Computed values

* hydroxylated (001) surface of monoclinic HfO2 with 7.6 bridging OH groups per nm², Cl atom (in AlCl2; bonded to Al) of the adsorbed product of the step O-H* + AlCl3 → O-AlCl2* + HCl, adsorbed at an areal density of 0.95/nm²: HSE06 ΔSCF on r²SCAN+rVV10 geometries (remark: its lab check passed, but had no case like this; the product may have lower forms) core-level Cl 2p3/2 binding energy (from the vacuum level of the adsorbate-free surface, calibrated to one measured line) 203.54 eV
* bare monoclinic ZrO2(-111), Cl atom (bonded to B, and to Zr of the surface; one of 2 alike) of intact adsorbed BCl3, coverage 0.75 per nm²: r²SCAN ΔSCF on r²SCAN+rVV10 geometries (remark: its lab check passed, but had no case like this) core-level Cl 2p3/2 binding energy (from the vacuum level of the adsorbate-free surface, calibrated to one measured line) 203.99 eV
* α-cristobalite SiO2(101) with 4.9 single silanols per nm², Cl atom (in a molecule with no bond to the surface; bonded to Hf; one of 2 alike) of intact adsorbed HfCp2Cl2, coverage 0.61 per nm²: r²SCAN ΔSCF on r²SCAN+rVV10 geometries (remark: its lab check passed, but had no case like this) core-level Cl 2p3/2 binding energy (from the vacuum level of the adsorbate-free surface, calibrated to one measured line) 204.27 eV
* (0001)-oriented α-Al2O3 with its surface hydroxylated to 15.3 bridging OH per nm², Cl atom (in ClZr; bonded to Zr) of the adsorbed product of the step O-H* + (O)2ZrCl2* → (O)3ZrCl* + HCl (earlier: ZrCl4 binds at O-H and loses Cl as HCl, then the grafted group loses Cl as HCl to another O-H), adsorbed at an areal density of 0.73/nm²: HSE06 ΔSCF on r²SCAN+rVV10 geometries (remark: its lab check passed, but had no case like this; the product may have lower forms) core-level Cl 2p3/2 binding energy (from the vacuum level of the adsorbate-free surface, calibrated to one measured line) 202.89 eV
* (2×1)-reconstructed Si(100) surface with each dimer atom capped by one F, Cl atom (bonded to Al; Cl-Al 2.12 Å; one of 2 alike) of intact adsorbed AlCl3, adsorbed at an areal density of 0.85/nm²: PBEsol ΔSCF on r²SCAN+rVV10 geometries (remark: its lab check passed, but had no case like this; at best metastable, as a reacted form is lower) core-level Cl 2p3/2 binding energy (from the vacuum level of the adsorbate-free surface, calibrated to one measured line) 204.91 eV
* bare NiSi(010), in the setting Pnma, whose b is the shortest axis, Cl atom (bonded to Ga) of intact adsorbed GaCl3, coverage 0.89 per nm²: PBEsol ΔSCF on r²SCAN+rVV10 geometries (remark: its lab check passed, but had no case like this; the thin slab distorts; the surface is metastable, as it has a lower form; partly dissociated, with a bond stretched by over 18%; at best metastable, as a reacted form is lower; a charge-transfer final state, so the main line may lie higher) core-level Cl 2p3/2 binding energy (from the Fermi level, calibrated to one measured line) 198.50 eV
* bare Ir(111), Cl atom (bonded to Ge, and to Ir of the surface; one of 3 alike) of intact adsorbed GeCl4, coverage 0.98 per nm²: RPBE ΔSCF on r²SCAN+rVV10 geometries (remark: its lab check passed, but had no case like this; partly dissociated, with a bond stretched by over 18%; at best metastable, as a reacted form is lower) core-level Cl 2p3/2 binding energy (from the Fermi level, calibrated to one measured line) 197.91 eV